Computed values

* sodium cobalt oxide Na₃CoO₂ (space group P4₂/mnm), (100) surface, 13.9 Å thick layer: PBEsol E_surf 0.47 J m⁻²